{"compound": "RuCp2 adsorbed on Pt(111), with a quarter layer of O in fcc hollows (2×2)", "system": "coverage 0.94 per nm², intact", "method": "r2SCAN+rVV10", "remark": "the program warned about an electronic state; partly dissociated, with a bond stretched by over 18%; a bond of the surface opens", "largest-magnitude change in C-H bond length on adsorption (signed) [Å]": 0.018}